{"compound": "tetragonal Li2BaSiSe4", "space_group": "I-42m, No. 121", "method": "HSE06", "mean atomic volume [A^3/atom]": 25.1}